Computed values

At the HSE06 level, the (11-20) facet of Ga2Au2HfLa in No. 187 (t_film = 4.4 Å) (remark: doubtful: it includes the strain energy of another functional's geometry) shows a surface energy of 1.4 J/m².
According to PBEsol, In5CPN3 in No. 8 (remark: doubtful: the cells may differ in a second way, such as a distortion that only some of them made, so their differences needn't come from the stated change) has a density of states within about 0.4 eV of the Fermi level of 0.312 states/eV per atom.
According to HSE06, the (010) surface of NbPtGe in Pnma (9.8 Å film) has a density of states within about 0.2 eV of the Fermi level of 0.488 states/eV per atom.
At the r2SCAN+SOC level, substitutional Si on the Sn site (Si_Sn) in SnGe11 in No. 146 (site fraction 1/4) shows a density of states within about 0.4 eV of the Fermi level of 0.036 states/eV per atom.
According to PBEsol, a neutral Rb-site vacancy (V_Rb) in PtRb2H6 in No. 225 (supercell of 36 atoms) has a net spin moment of the cell of 0.999 μB and a largest spin moment on one atom of 0.048 μB.
At the HSE06 level, substitutional Au on the Zn site (Au_Zn) in ZnPd4Y2Si3 in No. 115 (site fraction 1/4) (remark: doubtful: it includes the strain energy of another functional's geometry) shows a substitution energy of 0.8 eV.
According to rev-vdW-DF2, substitutional Pb on the Ti site (Pb_Ti) in LiNbO3-type TiZnO3 in No. 161 (site fraction 1/8) has a calculated widest gap near the Fermi level of 2.253 eV and a calculated gap between filled and empty levels of 2.253 eV. In experiments on undoped TiZnO3 (R-3), the band gap is 3.06 eV.
According to HSE06, a (11-20) film of LaIrAs2 (about 10 Å thick (on the ordered crystal's own axes)) has a density of states within about 0.2 eV of the Fermi level of 0.303 states/eV per atom.
According to HSE06, HgRbCsTe in No. 93 has an energy of formation of -0.8 eV per atom.
At the r2SCAN level, a neutral Pd-site vacancy (V_Pd) (10-fold site) in Bi2Pd4Ca3 in No. 12 (36-atom cell, chemical potentials of the pure elements) shows a defect formation energy of 0.4 eV.
At the r2SCAN+rVV10 level, the (100) facet of NiRu4V3 in No. 139 (t_film = 4.2 Å) shows a surface energy of 2.9 J/m².
At the r2SCAN level, a neutral Cu-site vacancy (V_Cu) in CuKH2 in No. 12 (32-atom cell, chemical potentials of the pure elements) shows a defect formation energy of 1.4 eV.
At the HSE06 level, the (110) surface of PdAu4Ag4 in I4/mmm (12.2 Å film) (remark: doubtful: it includes the strain energy of another functional's geometry) shows a surface energy of 0.9 J/m².
At the HSE12s level, the (100) surface of ZnSb2 in P43212 (8.9 Å film) shows a calculated smallest direct gap of 1.389 eV.
According to PBEsol, substitutional Pd on the Ni site (Pd_Ni) in NiMo3 in No. 223 (site fraction 1/8) has a density of states within about 0.4 eV of the Fermi level of 1.058 states/eV per atom.
At the r2SCAN level, the (110) facet of FeRuTiGe in No. 216 (t_film = 10.4 Å) shows a distance between the film's outermost nuclei of 8.545 Å.